HISS predicts that a vacancy of Ge in rutile GeO2 (space group P42/mnm) (net spin 2 μB at charge -2 and 1 μB at charge -3) (remark: such values missed their lab check) has an Eem for electron capture at q = -2 (vertical, if radiative) of 0.88 eV, a vertical optical ionization energy, electron to the conduction band, initial charge state -3 of 4.12 eV, a photon energy of vertical emission on hole capture at charge -3, if radiative of 0.92 eV and a vertical optical ionization energy, hole to the valence band, initial charge state -2 of 4.16 eV.

transition-state theory with Eckart tunneling on r²SCAN-D4//ωB97X-D3(BJ) predicts that the gas-phase oxidative addition Pt(acac)2 + CH4 → PtH(acac)2(CH3) (acac: acetylacetonate) (remark: the same calculation in ωB97M-V missed its lab check on rates; may be far slower at low pressure) has a log10 k_HPL at 100 °C (k in cm³/molecule/s) of -33.8, a log10 k_HPL at 200 °C (k in cm³/molecule/s) of -29.0, a log10 k_HPL at 300 °C (k in cm³/molecule/s) of -25.9 and a log10 k_HPL at 400 °C (k in cm³/molecule/s) of -23.7.

rev-vdW-DF2 gives SiH3I adsorbed on Sc/Si-terminated ScSi(010) (axes c < a < b) (remark: a pose with a barely broken bond is lower; some starts fell apart, so it may be short-lived) a change in zero-point energy upon adsorption of -0.05 eV, a net adsorbate charge (Bader partitioning of the electron density) of -1.17 e, a ΔΦ upon adsorption (1 adsorbate per 1.16 nm²) of 0.79 eV and a highest-frequency harmonic mode of the adsorbate of 2059 cm-1.

DD-PBE0 on HSE06 geometries predicts that a Si–O defect pair (Si(Hf)–Oᵢ) in HZO (space group #7) (polar orthorhombic phase, Hf and Zr in alternate (001) planes, charge +1, spin 1/2, about C1 symmetry, nucleus: Si with 6 O at 1.73 to 1.88 Å, part of the defect, 1.83 Å from the atom with the most spin) (remark: this charge is never the stable one; the isotropic part lacks core polarization) has a ²⁹Si isotropic hyperfine coupling constant of 15.2 MHz and a ²⁹Si anisotropic HFCC A_aniso (A∥ = A_iso + 2A_aniso) of -0.64 MHz.

BEEF-vdW on rescaled rev-vdW-DF2 geometries predicts that Mo(100) with one Mo atom 3.0 Å below the surface replaced by Hf (remark: the same calculation in rev-vdW-DF2 missed its lab check on pure metals) has a substitution energy of Hf for Mo relative to bulk Hf and bulk Mo of -0.47 eV and an impurity segregation energy, E(this site) − E(same site type 4.6 Å deep) of -0.41 eV.

LC-ωPBE gives a threefold-coordinated Si atom (O_3≡Si•) near the interface of SiO₂ on Si(001) (model 2) (2.6 Å into the amorphous SiO2 from interface 1, total charge 0, reaction: Si• + HCl → Si-Cl + H) (remark: one path at one site in one model; the dangling bond's spin starts on another atom; not checked against measurements) a reaction energy at infinite separation of reactants and products of -0.14 eV.

r²SCAN + T-matrix and Boltzmann transport gives Cr on Zn's site in wurtzite ZnO (space group P63mc) (charge +1, 3 unpaired electrons, no free-carrier scattering, 1e20 defects/cm³) (remark: this method missed its lab check on dopants that give free carriers; the defect's scattering is probably a little low; leaves out scattering by the defect's spin or reorientation; the longest shear waves are probably too slow) a mode-averaged phonon-defect scattering rate at 0.5 THz with only the interatomic force constants (IFCs) perturbed of 0.11 ns⁻¹ and a mode-averaged phonon-defect scattering rate at 1 THz with only the interatomic force constants (IFCs) perturbed of 1.6 ns⁻¹.

r²SCAN molecular dynamics gives a primary knock-on hafnium atom in hafnium oxide (baddeleyite-type P2_1/c (a < b < c, β = 99°), 7-fold coordinated by O, 192 atoms, T = 0 K, PKA direction [-0.6 -0.44 1], 25° from the direction toward a bonded neighbour, passing 0.9 Å from the O atom 2.0 Å ahead) a max. PKA displacement (E_PKA = 11.9 eV) of 1.24 Å, a max. PKA displacement (E_PKA = 14.3 eV) of 1.38 Å, a max. PKA displacement (E_PKA = 15.7 eV) of 1.46 Å, a max. PKA displacement (E_PKA = 20.6 eV) of 1.74 Å, a max. PKA displacement (E_PKA = 24.8 eV) of 1.98 Å and a max. PKA displacement (E_PKA = 29.7 eV) of 2.23 Å.

CCSD(T)//ωB97X-D3(BJ) predicts that the gas-phase protolysis NbHCl4 + H2 → NbH2Cl3 + HCl (remark: the same calculation in ωB97M-V missed its lab check on transition metals' reaction enthalpies) has a ΔH_rxn at 298 K of 116.4 kJ mol⁻¹.

PBEsol ΔSCF on r²SCAN geometries predicts that Si on Zr's site next to Ta on Zr's site in monoclinic ZrO2 (space group P21/c) (charge -1, atom: O with 1 Ta at 2.05 Å and 2 Zr at 2.13 to 2.20 Å, 2.0 Å from the defect) (remark: such values missed their lab check) has an O 1s core-level shift relative to the same site in the perfect crystal of -0.60 eV and an O 1s XPS chemical shift vs. the mean of all oxygen sites in the defect-free crystal of -0.37 eV.

rev-vdW-DF2 predicts that an ordered monolayer of the phosphonic acid C6H7O3P (R-PO(OH)2 → RPO3H* + ½ H2, R = phenyl) on bare CoSi2(111), ending in a Si-Co-Si trilayer (molecular coverage 3.28 nm⁻², 2 per periodic cell) (remark: this kind of calculation missed its lab check; such tilts were far too large; a proton has passed between the heads, so the equation gives their average form) has an average tilt of the tails away from the perpendicular to the surface of 41 deg.

r²SCAN+rVV10 gives the reaction Si-H + H2S → Si-SH + H2 of one molecule with one Si-H bond in hydrogenated a-SiC containing 42 atom % H (Si₄₀C₄₄H₆₀ supercell) (single site chosen for low TS energy, bond length: 1.5 Å, attacked Si coordination: 1 H + 3 C, leaving H coordination: 1 Si) (remark: not checked against measurements; the glass is a bond-switching model) an initial-state energy (molecule next to the bond) referenced to the free gas and the bare glass of -0.05 eV.

rev-vdW-DF2 predicts that Ni/Si-terminated NiSi(010) with one Si atom 3.3 Å below the surface replaced by Pd (crystal axes b, a, c in order of increasing length) (remark: this method missed its lab check on pure metals) has a substitution energy of Pd for Si relative to bulk Pd and bulk Si of 1.01 eV and an impurity segregation energy, E(this site) − E(same site type 5.0 Å deep) of -0.44 eV.

r²SCAN with semicore states gives a Ga atom (bonded to 4 O at 1.83 to 1.88 Å) in amorphous In-Ga-Zn-O (In:Ga:Zn = 1:2:1) (defect-free, melt-quenched sample 5) (remark: such values missed their lab check; a learned potential made the glass) a ⁷¹Ga quadrupole coupling constant (C_Q) of 18.7 MHz.

TASK gives the nitrogen-vacancy–hydrogen complex near the interface of SiO₂-capped polar GaN (1.3 Å from the SiO₂/Ga-face GaN(0001) interface (interface 1), on the GaN side) (remark: one site in one model; one charge is only metastable; the passivant doesn't stay bonded at the defect; includes a wider rearrangement of the stack; its depth differs with its charge; the same calculation in HSE06 missed its lab check) a 0/-1 trap level above the GaN valence band edge of 4.30 eV and a 0/-2 trap level above the GaN valence band edge of 3.46 eV.

r²SCAN+rVV10 gives t-phase Hf₀.₅Zr₀.₅O₂ (space group P42/nmc) with 3.12 cation% Ge and 3.12 cation% Ce (fully relaxed, single Hf₁₅Zr₁₅GeCeO₆₄ SQS) (remark: not checked against measurements) a Hill-averaged bulk modulus of 187 GPa and a Hill-averaged shear modulus of 61 GPa.

ωB97X-D3(BJ) gives the protonolysis reaction Ta(OH)₃Br₂(g) + H₂O(g) → Ta(OH)₄Br(g) + HBr(g) a r_Ta–O (new bond in product 1) of 1.90 Å, a Mayer bond order between the newly bonded Ta and O atoms in the first product of 1.18, a Hirshfeld charge of Ta in the first product of 0.82 e, a d(H–Br) of the new bond in the second product of 1.42 Å and a MBO(H–Br) for the new bond in the second product of 0.99.

r2SCAN gives H interstitial in amorphous In-Al-Zn-O (In:Al:Zn = 3:1:2) (mean over samples, EF = E_CBM, vs. ½H₂) (remark: a learned potential made the glass; not checked against measurements) an E_form (q = +1, most stable site) of -1.25 eV and a formation energy at the most stable site in charge state -1 (hydride only at charge -1) of 0.87 eV.

r2SCAN predicts that a defect pair of a C-on-Si antisite and vanadium substituting for Si in 4H-silicon carbide (4H polytype, charge 0, C1 symmetry, local vibrational mode: the 6th highest of 6, mostly of atoms other than the defect's C, in a phonon gap) has a fractional contribution to the mode kinetic energy from one C neighbor 1.63 Å from the defect's C of 0.27, a fractional contribution to the mode kinetic energy from one C neighbor 1.68 Å from the defect's C of 0.16, a mode KE fraction on one nearby C of 0.13, a fractional contribution to the mode kinetic energy from one C neighbor 1.67 Å from the defect's C of 0.10, a kinetic energy distribution (KED) fraction for the C atom in the defect of 0.02 and a mode KE fraction on one nearby V of 0.02.

rev-vdW-DF2 predicts that the band of the bend of OH bonded to Si (mixed with the Si-O stretch of OH bonded to Si; 2 modes per cell) at the reacting site after the step O-H* + HfCl4 → O-HfCl3* + HCl on Si₀.₅Ge₀.₅(100), dimers OH-terminated on Si and H-terminated on Ge, alternating sides along the row (supercell cross-section 1.2 nm²) (remark: one random arrangement of the alloy; the product may have lower forms) has a mean harmonic wavenumber weighted by IR intensity of 768 cm-1.

HISS predicts that S on As's site next to a vacancy of As in zinc-blende GaAs (space group F-43m) (net spin 0 μB at charge 0 and 1 μB at charge -1) (remark: the same atoms are lower as another defect; it has rearranged away from the named sites) has a configuration-coordinate difference ΔQ between the q = 0 and q = -1 equilibrium geometries of 17.98 amu^½ Å and a maximum atomic displacement between charge states 0 and -1 of 1.85 Å.

PBEsol on r²SCAN geometries gives Co migration by the vacancy mechanism in TiSi (space group Pnma) (on Ti's site, paired with a vacancy of Ti, axes b < c < a) (remark: the same calculation in r2SCAN missed its lab check) an activation energy of diffusion at a fixed vacancy concentration of 2.81 eV.

r²SCAN+rVV10 gives the Ruddlesden-Popper phase Sr₅Ti₄O₁₃ with 2 K-for-Sr and 2 Ta-for-Ti substitutions per 2 formula units (lowest-energy arrangement found, stress-free, in C2, axes from the undistorted RP structure with a ≤ b) (remark: not checked against measurements; includes local shifts around the defects) an average a-axis polar displacement of titanium atoms of 0.000 Å, a mean Ti polar displacement along the b axis of 0.000 Å and a c component of the average Ti polar displacement of 0.003 Å.

r²SCAN+rVV10 gives a single Au adatom on 3% biaxially tensile-strained Ir(111) (remark: this method missed its lab check on metal adatoms; the program warned about an electronic state) an adatom adsorption energy, E_ads = E(slab+atom) − E(slab) − E(atom) of -3.592 eV.

PW6B95-D3(BJ)//ωB97X-D3(BJ) gives the product complex of the gas-phase silylation Rh(MeCp)(chd) + SiH4 → Rh(SiH3)(chd) + MeCpH (singlet; MeCpH: 1-methylcyclopentadiene, chd: 1,3-cyclohexadiene) (remark: not checked against measurements) an enthalpy relative to the separated reactants at 298 K of 20.9 kJ mol⁻¹.

RPBE gives Pᵢ migration in cobalt (space group #225) (ferromagnetic, transition state governing 3D diffusion (highest saddle), P bonded to 6 Co, relaxed Co host) a Bader charge on P of -0.22 e, a QTAIM atomic basin volume of P of 11.8 Å^3, an atomic magnetic moment of phosphorus of 0.03 μ_B and a defect-induced change in the total magnetic moment of -4.1 μ_B.

r2SCAN gives the 11 O atoms (those within 4 Å of the defect) at an O vacancy (charge 0; the missing O was bonded to 3 In; nearest metals In at 2.1 Å, In at 2.2 Å, In at 2.8 Å, In at 3.6 Å and In at 3.6 Å) in amorphous In-Ga-Zn oxide (In:Ga:Zn = 10:1:1) (remark: not checked against measurements; a learned potential made the glass; it may ionize in a larger cell; includes a lasting rearrangement of the glass) an average defect-induced change in the initial-state O 1s binding energy of the same atoms of 0.06 eV.

B3LYP-D4/C-PCM predicts that TS1 (AlCl₂(H₂O)-AsH₂ + HBr, Al–As cleavage, AlAs cluster model, aq.) (3 further explicit waters, etchant at 1 mol/L, its parts already together, direct path with no adduct; at this point: H transfer) has an Al–As distance to the leaving group of 2.451 Å and an imaginary frequency magnitude of 1062 cm-1.

HSE06 gives Ti substituting for Y (TiY) in cubic yttrium oxide (Y site surrounded by 6 O atoms averaging 2.28 Å away, m_tot(q = +2) = 1 μB, m_tot(q = +1) = 0 μB, q = +1 not in its ground-state configuration) (remark: from an extrapolated curve; such values missed their lab check) a structural relaxation energy of the q = +2 state from the atomic positions of the q = +1 state of 1.16 eV and a S (q = +2, from the q = +1 geometry) of 34.

harmonic transition-state theory on RPBE//rev-vdW-DF2 predicts that the step Al(CH₃)₂Cl* + ZrF₄* → Al(CH₃)₂ClF* + ZrF₃* on ZrAl₃(110) (D0_23 structure, Al-terminated) (remark: only an estimate, as no saddle converged; further bonds break past the saddle) has a log10 of the forward rate constant in site⁻¹ s⁻¹ at 200 °C and unit coverages of -0.1, a log10 of the forward rate constant in site⁻¹ s⁻¹ at 300 °C and unit coverages of 2.3, a log10 of the forward rate constant in site⁻¹ s⁻¹ at 400 °C and unit coverages of 3.9 and a base-10 logarithm of the per-site reverse rate constant in s⁻¹ at 300 °C and unit coverages of 2.5.

r²SCAN+rVV10 gives an N atom (bonded to 2 C and Si, and to Si of the surface; one of 2 alike) of intact adsorbed SiMe2(NMe2)2 on bare β-Si3N4(0001) (coverage 0.67 per nm²) (remark: the surface is metastable, as it has a lower form; at best metastable, as a reacted form is lower) a min. N-C bond distance of 1.50 Å, a longest N–C bond length of 1.51 Å, a N–Si bond length of 1.91 Å, a N–Si bond length to the surface of 1.92 Å and a Δz above the uppermost heavy atom of the adsorbate-free surface of 1.5 Å.

PBEsol on HSE06 geometries gives Al on Mg's site next to Sc on Mg's site in MgO (space group Fm-3m) (charge +1, spin 1/2, about C2v symmetry, nucleus: Mg with 6 O at 2.08 to 2.35 Å, 2.99 Å from the atom with the most spin, mean of 2 alike) (remark: the isotropic part lacks core polarization) a ²⁵Mg isotropic hyperfine coupling constant of -9.70 MHz and a b(²⁵Mg) = (A∥ − a)/2 of -0.33 MHz.